O-deficient site (V_O) with added H close to the a-Al2O3/a-InGaZn4O7 interface, within non-crystalline Al2O3, 1.9 Å from interface no. 1 by TASK (remark: one site in one model; the passivant doesn't stay bonded at the defect; the same calculation in HSE06 missed its lab check) => ε(+3/+1) − E_VBM, a-InGaZn4O7 1.79 eV